the cleavage of the Ge–O bond by HF in water for the GeH2(SiH3)-OH cluster model of SiGe (3 further explicit waters, etchant at 1 mol/L, associative path) was studied in DLPNO-CCSD(T)/CBS//B3LYP-D4 plus ωB97M-V/SMD solvation (remark: this method missed its lab check), where its Gibbs energy barrier at 25 °C (largest rise from the reactants or any minimum reached first) equals 84.0 kJ/mol and its log10 of the Eyring rate per bond in s⁻¹ (25 °C, 1 mol/L of etchant) equals -1.9.

Substitutional calcium on the carbon site in 3C-CSi in F-43m, no. 216 (charge +3, 1 unpaired electron, Ca relaxed off the site, no free-carrier scattering, 1e20 defects/cm³) was studied in PBEsol (partly with r2SCAN force constants) + T-matrix and Boltzmann transport (remark: the same calculation in r2SCAN missed its lab check on dopants that give free carriers; the defect's scattering is probably a little low; leaves out scattering by the defect's spin or reorientation; may not be converged in the phonon mesh; from a small supercell, whose images affect the defect strongly), where its lattice thermal conductivity at 300 K (with only the defect's force-constant change) equals 170 W/(m K).

Within r2SCAN+rVV10, the reaction NH2* + CF3C2H4SH → C3H4F3S* + NH3 on amorphous Si3N4 with 4.3 NH2 and 4.3 NH per 100 Å² of surface (1.16 nm² cell) (remark: its edge-sharing tetrahedra may be unusually reactive; one patch of a glass that a learned potential made; the slab has a lower form) is found to have a length of the new Si-S bond in the product of 2.17 Å.

Within r2SCAN+rVV10, t-phase Hf0.5Zr0.5O2 (P42/nmc) with 6.25% Gd (cation-site basis) and 1.56% compensating O vacancies (O-site basis) (clamped to the polar phase's (111) plane at +2% biaxial strain, in its own lowest orientation, one quasi-random Hf15Zr15Gd2O63 cell) (remark: the tetragonal cell is distorted, and is tetragonal only on average) is found to have a mean Born effective charge of Gd of 4.03 e, a mean Born effective charge of Hf of 5.16 e, a mean Born effective charge of Zr of 5.34 e and a mean Born effective charge of O of -2.63 e.

Cr(C2H7NO)(H2O)5³⁺ (aq) (octahedral, quartet, ligand bound by 1 alcohol O, protonated at amine N; ligand, in any protonation state: ethanolamine) was studied in B3LYP-D4/C-PCM with no outer waters, where its bond length from Cr to the ligand's alcohol O equals 1.842 Å, its shortest bond length from Cr to water equals 2.022 Å and its longest bond length from Cr to water equals 2.075 Å.

Within RPBE-D3//r2SCAN+rVV10, atomic H adsorbed on α-cristobalite SiO2(101) with 4.9 Si-H per nm² (coverage 0.61 per nm²) (remark: not checked against measurements; at best metastable, as a reacted form is lower in r2SCAN+rVV10) is found to have an adsorption energy (negative if bound) of -0.04 eV and an adsorption energy (against half a free H2 molecule) of 2.24 eV.

ML GeS (structure type: SnS) (at +4% strain along the armchair axis with the other axis held, uniform polarization reversal at fixed lattice, at the transition state) was studied in r2SCAN+rVV10 (remark: not checked against measurements), where its shortest Ge-S distance (Ge with 5 neighbors) equals 2.32 Å and its longest Ge-S distance (Ge with 5 neighbors) equals 3.53 Å.

Ba-substituted Pbca HfO2 (antipolar orthorhombic), Ba/(all cations) = 3.12%, compensating O vacancy site fraction = 1.56% (clamped to the polar phase's (111) plane at -3% biaxial strain, in its own lowest orientation, one quasi-random Hf31BaO63 cell) was studied in HSE06 on r2SCAN+rVV10 geometries (remark: not checked against measurements), where its energy relative to the polar Pca21 film equals -36.9 meV per formula unit.

Within rev-vdW-DF2, MoCl adsorbed on the O-precovered (12.1 nm⁻²), Si-terminated (112) surface of tetragonal MoSi2 (1.24 nm² cell) (remark: the surface itself rearranges; the layer rearranges into a higher form than its reference, and a lower one may exist; an adsorbed atom has sunk below the surface; the layer has a lower arrangement that the search missed; may include a further rebuilding of the surface) is found to have a shortest bond from adsorbate Mo to surface Si of 2.49 Å, a shortest bond from adsorbate Mo to surface Mo of 2.64 Å, a shortest bond from adsorbate Cl to surface Si of 2.21 Å and a Mo-Cl bond length within the adsorbate of 2.55 Å.

tetragonal (P42/nmc) Hf0.5Zr0.5O2 with La on 6.25% of the cation sites, Al on 6.25% of the cation sites and compensating vacancies on 3.12% of the O sites (stress-free, one quasi-random Hf14Zr14La2Al2O62 cell) was studied in r2SCAN+rVV10 (remark: the tetragonal cell is distorted, and is tetragonal only on average), where its effective coordination number of Al equals 4.0, its mean bond length of Al equals 1.805 Å, its effective coordination number of O equals 3.1 and its mean bond length of O equals 2.108 Å.

Within HSE06 ΔSCF on r2SCAN geometries, the hydrogen-magnesium pair (H_i–Mg_Ga) in GaN (charge 0, atom: N with 1 H at 1.03 Å, 3 Ga at 2.02 to 2.03 Å and 1 Mg at 2.16 Å, 1.0 Å from the defect) (remark: such values missed their lab check) is found to have a core-level N 1s binding-energy shift (relative to the perfect crystal) of 1.10 eV.

Within PBE0-D3(BJ), the gas-phase reaction Ta(CH3O)5 → TaH(CH3O)4 + HCHO (remark: not checked against measurements) is found to have a reaction enthalpy at 298 K of 219.2 kJ/mol and a reaction entropy at 298 K and 1 bar of 156 J/(mol K).

the gas-phase silylation reaction WBr5 + SiH4 → W(SiH3)Br4 + HBr was studied in r2SCAN-D4//ωB97X-D3(BJ) (remark: not checked against measurements; a structure keeps a stray imaginary mode; strong spin-orbit coupling is left out), where its activation enthalpy at 298 K (from separated reactants, doublet path) equals 95.9 kJ/mol.

An O atom (bonded to 2 In and 2 Zn; 2.90 Å from the defect) at interstitial H (charge -1; as a hydroxyl; nearest metals Zn at 2.4 Å, In at 2.6 Å, Zn at 2.6 Å, In at 2.7 Å and Zn at 2.9 Å) in amorphous In-Ga-Zn-O (In:Ga:Zn = 5:1:3) was studied in r2SCAN meta-GGA (remark: such values missed their lab check; a learned potential made the glass; it may ionize in a larger cell; metals trap two of the electrons, and in HSE06 such forms are almost never as stable as charge +1; includes a lasting rearrangement of the glass), where its quadrupole coupling C_Q of ¹⁷O equals -2.04 MHz and its field-gradient asymmetry η equals 0.78.

An O atom (neighbours Ga at 1.84 Å (which has 3 O), In at 2.13 Å (5 O), In at 2.41 Å (6 O); 3.22 Å from the defect) at an O vacancy (charge +1; the missing O was bonded to 2 In, 1 Ga and 1 Zn; nearest metals Ga at 1.9 Å, In at 2.4 Å, In at 2.5 Å, Zn at 2.5 Å and In at 3.6 Å) in amorphous In-Ga-Zn oxide (In:Ga:Zn = 3:1:1) was studied in LAK on r2SCAN geometries (remark: a learned potential made the glass; it may ionize in a larger cell; this form is never the stable one in HSE06), where its net s spin on the atom (in its PAW sphere) equals 0.007 electrons and its net p spin on the atom (in its PAW sphere) equals 0.028 electrons.

Al on N's site in wurtzite AlN in P63mc (charge -1, spin 1/2, about Cs symmetry) was studied in PBEsol on HSE06 geometries, where its net spin on all the Al atoms equals 0.72 electrons and its net spin on all the N atoms equals 0.28 electrons.